DFT results

Within r2SCAN meta-GGA, MgZnO2 in P4/mmm (+0.8% biaxial strain in the (110) plane) is found to have a volume per atom of 9.6 Å³/atom.